DFT results

When SrLaCu3 (Cmcm, #63) is calculated with r2SCAN, the bulk modulus B is 30 GPa. We ran r2SCAN on Y4RhSeS2 (P2/m, #10) and found that its bulk modulus B is 79 GPa. We ran r2SCAN on Cu3ZrSe4 (P-43m, #215) and found that its bulk modulus B is 33 GPa. We ran r2SCAN on K3GdF6 (P21/c) and found that its bulk modulus B is 33 GPa. We ran r2SCAN on Sc2NiRh (P4/mmm, #123) and found that its bulk modulus B is 132 GPa. When Cu3PSe3S (Cm, #8) is calculated with r2SCAN, the bulk modulus B is 76 GPa. When Ti2NbPt3 (Imma, #74) is calculated with r2SCAN, the bulk modulus B is 220 GPa. We ran r2SCAN on VWIrPt (Pmmm, #47) and found that its bulk modulus B is 314 GPa.